First-principles data

Within vdW-DF-C09, NbLaBa2O6 [C2/m] (uniaxially strained by -1.5% along [010]) is found to have a computed VBM–CBM gap of 3.1 eV.